Simulation summary

transition state in the aqueous oxidation of the Si-Ge bond of SiH2(OH)-GeH3 (a cluster model of SiGe) by ClO⁻, 3 further explicit waters, etchant at 1 mol/L, one-step oxidation; at this point: Si-O forms, Ge-O forms, Si-Ge breaks and O-Cl breaks by ωB97M-V/SMD//B3LYP-D4 -> Wiberg bond index of the Si–Ge bond to the leaving group 0.91, IAO atomic charge at the Si centre 0.92 e, net atomic charge of the leaving Ge from IAO population analysis 0.15 e, Wiberg bond order (WBO) of the forming silicon–oxygen bond 0.21